Simulation summary

compound	case	theory	remark	result
bare TiN(100)	Si atom (in C3H9Si; bonded to 3 C, and to N of the surface) of the adsorbed product of the step SiMe3(NHSiMe3) → SiMe3* + NHSiMe3*, coverage 0.86 per nm²	r2SCAN+rVV10	the program warned about the relaxation's electronic state; the product may have lower forms	shortest Si-C bond distance 1.88 Å; distance from Si to its farthest bonded C neighbor 1.90 Å; adsorbate–substrate bond distance d(Si–N) 1.75 Å; height above the topmost non-hydrogen atom of the adsorbate-free surface 2.0 Å
clean (11-20) surface of the 4H polytype of SiC	surface Si atom (bonded to 3 C, and to N of the adsorbate; 0.1 Å below the adsorbate-free surface's top heavy atom) beside reacted SiMe3(NMe2) (split into C4H12NSi (on C and Si) and CH3 (on Si)), adsorbed at an areal density of 0.93/nm²	r2SCAN+rVV10	other products may be lower	shortest Si-C bond distance 1.78 Å; distance from Si to its farthest bonded C neighbor 1.90 Å; surface–adsorbate Si–N bond length 1.93 Å